Computed values

Cs4Pb4I9Br3 (space group Pm)
functional: PBEsol
directionally averaged hole effective mass (harmonic mean): 1.049 m₀
ΔH_mix relative to CsPbBr₃ (Pnma) and CsPbI₃ (Pnma): 7.960 meV/atom

Ga₄Se₃S (space group C2/m), ultrathin sheet, 2-layer slab
functional: r2SCAN+D3(BJ)
directionally averaged hole effective mass (harmonic mean): 3.038 m₀

SrYAgSe3 (space group P21/m)
functional: TASK
directionally averaged hole effective mass (harmonic mean): 0.753 m₀

CsTaSBr₄ (space group C2)
functional: PBEsol
directionally averaged hole effective mass (harmonic mean): 1.466 m₀
G_Hill: 5.93 GPa
Hill-averaged Young's modulus: 14.64 GPa
polycrystalline Poisson's ratio ν (Hill average): 0.234
longitudinal wave speed cL in a polycrystal: 1.863 km s⁻¹

Cu₂ZnSiO₄ (space group C2/m)
functional: r2SCAN+rVV10
remark: doubtful
directionally averaged hole effective mass (harmonic mean): 2.119 m₀

Na4InRh3Se8 (space group R-3m)
functional: MGGAC
directionally averaged hole effective mass (harmonic mean): 0.804 m₀

MgGa2GeN4 (space group Pmm2)
functional: PBEsol
directionally averaged hole effective mass (harmonic mean): 1.227 m₀
median optical transition energy E_med: 6.994 eV

AlGaSi₂O₆ (space group P31m)
functional: LAK
directionally averaged hole effective mass (harmonic mean): 0.738 m₀
ΔH_mix relative to GaSiO₃ (P3̄1m) and AlSiO₃ (P3̄1m): -19.79 meV/atom

Cs₃Ag₃AsP (space group R3m)
functional: PBEsol
directionally averaged hole effective mass (harmonic mean): 1.030 m₀
G_Hill: 8.15 GPa
Hill-averaged Young's modulus: 21.83 GPa
largest normal-mode wavenumber at the simulation cell's Brillouin-zone center: 302.9 cm⁻¹
ΔH_mix relative to Cs₃Ag₃P₂ (R3̄m) and Cs₃Ag₃As₂ (R3̄m): 0.667 meV/atom
polycrystalline Poisson's ratio ν (Hill average): 0.339

HfZr₃N₄O₂ (space group Amm2)
functional: mTASK
remark: doubtful
directionally averaged hole effective mass (harmonic mean): 0.858 m₀

Ca2Ti3PbO10 (space group P-1)
functional: PBEsol
directionally averaged hole effective mass (harmonic mean): 4.311 m₀
ΔH_mix relative to CaTi₂O₅ (P1̄) and CaPb₂O₅ (P1̄): 10.56 meV/atom

Cs2Tl3I5 (space group C2/m)
functional: PBEsol
remark: doubtful
directionally averaged hole effective mass (harmonic mean): 0.758 m₀